First-principles data

When Cs2LiLuBi2 intermetallic (Ibam) is calculated with r2SCAN+rVV10, the number of electrons in occupied 5p states per Cs atom is 6.0, the band center ε_5p − E_VBM of occupied Cs states is -9.58 eV, the number of electrons in occupied 5d states per Lu atom is 1.9, the number of electrons in occupied 4f states per Lu atom is 14, the band center ε_4f − E_VBM of occupied Lu states is -5.13 eV and the number of electrons in occupied 6s states per Bi atom is 1.7.
We ran HSE06 on the lead mercury bromide Pb4HgBr8 (C2/m) and found that its theoretical smallest valence-to-conduction band separation at the same k-point is 2.53 eV, its theoretical E_g^SOC is 1.93 eV and its theoretical SOC-corrected minimum direct gap is 2.07 eV.
When HfTiSbAs (P-3m1) is calculated with r²SCAN, the V_zz at the Hf nucleus is -5.61 ×10²¹ V/m², the Hf-site field-gradient asymmetry parameter is 0.00, the magnitude of e²qQ/h at the Hf site is 457 MHz, the frequency of the uppermost Hf NQR line is 98.0 MHz, the V_zz at the Ti nucleus is -1.11 ×10²¹ V/m² and the Ti-site field-gradient asymmetry parameter is 0.00.
When CeRu4Sn6 intermetallic (I-42m) is calculated with r²SCAN, the maximum sphere-projected spin moment is 0.73 μB.